First-principles data

1. ordered K0.5Li0.5Br [Fd-3m]: G₀W₀@r2SCAN, before the exciton calculated G₀W₀ quasiparticle gap (excitonic effects neglected) 7.30 eV